We ran PBE+U on monoclinic Cu9 Eu2 Mn3 P7 (space group Pm) and found that its a is 9.573 Å, its unit-cell parameter b is 3.849 Å, its cell parameter along the c axis is 9.579 Å and its β angle of the conventional unit cell is 120.0 °.